DFT results

Task: estimate the hybrid DFT (HSE06) result for a Cr-for-W substitution in monoclinic N3WY [C2/c].
Answer: ε(0/-) − E_v 1.97 eV, E_c − ε(0/-) 1.41 eV, ε(-/2-) − E_v 2.55 eV and E_c − ε(-/2-) 0.83 eV

Task: estimate the r2SCAN with HSE06 band edges result for an Er-for-Zr substitution in cubic ZrW2O8 (zirconium tungstate) [P2_13].
Answer: zero-phonon line for electron capture in charge state 0 3.70 eV, reorganisation energy λ for electron capture by a centre of charge 0 1.55 eV, ⟨ħω⟩ (e⁻ capture, initial q = 0) 59 meV, lower bound on the electron–phonon coupling strength (Huang–Rhys S) for electron capture at defect charge 0 26.0, classical barrier for nonradiative electron capture in the 0 charge state 0.75 eV and photoluminescence peak energy for radiative recombination of a conduction-band electron with the defect in charge state 0 2.15 eV